Computed values

When the initial uptake of bis(cyclopentadienyl)dihydridomolybdenum after the inhibitor (dimethylamino)trimethylsilane (100 Pa; a full layer wherever it stays) on adsorbate-free TiN(100) paired with non-crystalline SiO2 bearing 4.1 OH per square nanometre (at 10 Pa precursor) is calculated with transition-state theory on optB88-vdW//r2SCAN+rVV10 (no better than guessing on published processes) (remark: r2SCAN+rVV10 missed its lab check on sticking probabilities; first steps on ideal surfaces, not a film's selectivity; one patch of a glass that a learned potential made; the slab has a lower form; this approach missed its lab check on selectivity; uptake on SiO2 is rough; uptake on TiN(100) may be too high), the log₁₀(r(TiN(100))/r(SiO2)), T = 150 °C is 36.8 and the log₁₀(r(TiN(100))/r(SiO2)), T = 250 °C is 30.6.